1. palladium tetrafluoride [Fdd2], O at the F position: the study of a defect (r2SCAN+rVV10, against HSE06's band edges) E_form (mid-gap Fermi level, growth conditions favoring the defect) 2.17 eV
2. LiCuI2 [I-42d], Te on I's site: the study of a defect (r2SCAN, along one configuration coordinate) room-temperature spectral width of the acceptor emission 0.23 eV
3. MnZn2CaN16H32Cl8 [P2/m]: harmonic phonons (r2SCAN+rVV10, with PBEsol+U's Born charges) lowest Γ-point optical phonon frequency (r2SCAN, negative if imaginary) 17 cm-1, r2SCAN maximum zone-center phonon frequency without the nonanalytic correction 3483 cm-1, ω_min at cell-doubling q-points (r2SCAN, negative if imaginary) -4 cm-1, r²SCAN maximum phonon frequency ω_max 3487 cm-1
4. La5Ni2Si3 [Cmcm]: r2SCAN shear modulus G 22 GPa, Young modulus 57 GPa
5. In12Sc15Na3Cs2Te32 [R-3m]: r2SCAN+rVV10 enthalpy of formation -1.05 eV per atom
6. Pd4P5S3 [P2_1]: r2SCAN D_calc 5.32 g/cm^3, signed distance to the hull of all other phases (positive above) 78 meV atom⁻¹, E_coh per atom 3.95 eV per atom, total density of states (TDOS) at E_F 0.28 per eV per atom
7. Mg4Li3NaSb4O16 [C2]: G0W0 with the Bethe-Salpeter equation (from r2SCAN) calculated G0W0+BSE optical gap 4.55 eV, lowest G₀W₀-BSE excitation energy at Q = 0 4.57 eV, calculated exciton binding energy included in the optical gap 0.56 eV
8. Ir2RhLa6 [C2/c]: r2SCAN surface energy of the most stable facet and termination 0.66 J m-2, work function of the most stable termination of the lowest-energy surface 2.67 eV
9. Ga2HgO4 [Pnma]: r2SCAN enthalpy of formation -1.56 eV per atom
10. MgGe2SeCl4 [P3m1]: r2SCAN shear modulus G 8 GPa, Young modulus 21 GPa
11. NiLu [I4_1/amd]: r2SCAN enthalpy of formation -0.44 eV per atom [experiment: NiLu (phase not stated): formation enthalpy = -95 kJ/mol (298 K, high temperature calorimetry)]
12. calcium erbium sulfide [Pnma]: the study of doping limits (r2SCAN, against HSE06's band edges) E_CBM − E_pin for n-type doping -0.53 eV, p-type Fermi level limit above E_v 0.89 eV, lesser of the p-type doping limit above E_V and the n-type doping limit below E_C -0.53 eV
13. yttrium monosilicide [I4_1/amd]: r2SCAN+rVV10 D_calc 4.50 g/cm^3, signed distance to the hull of all other phases (positive above) 44 meV atom⁻¹, E_coh per atom 5.46 eV per atom, total density of states (TDOS) at E_F 0.47 per eV per atom [experiment: YSi (Cmcm): density = 4.53 g/cm³ (X-ray)]
14. GaO(OH) [R3m], (01-12) surface: r2SCAN+rVV10 (remark: may be polar) surface energy per unit area 1.17 J m-2
15. KBa3BiZn2Ge3O14 [P21]: r2SCAN average volume per atom 16.8 Å³/atom
16. Sr2MgMoO6 [I4/m]: r2SCAN enthalpy of formation -2.91 eV per atom